At the PBEsol on HSE06 geometries level, substitutional gold on the silicon site in quartz (silicon(IV) oxide) (space group No. 154) (0 charge state, S = 1/2, symmetry close to C1) shows a net spin on all the Au atoms of 0.26 electrons, a net spin on all the O atoms of 0.74 electrons and a net spin on all the Si atoms of 0.00 electrons.